{"compound": "trigonal dititanium carbide (11-20)", "space_group": "R-3m, #166", "system": "4.6 Å film", "method": "DFT-PBEsol", "nearest-neighbor distance averaged over all atoms [angstrom]": 2.024, "separation of the film's two opposite outermost atomic planes [angstrom]": 2.979, "minimum nearest-neighbour distance [angstrom]": 2.006}
{"compound": "fcc palladium (111)", "system": "9.0 Å film", "method": "DFT-PBEsol", "nearest-neighbor distance averaged over all atoms [angstrom]": 2.734, "separation of the film's two opposite outermost atomic planes [angstrom]": 6.698, "minimum nearest-neighbour distance [angstrom]": 2.728}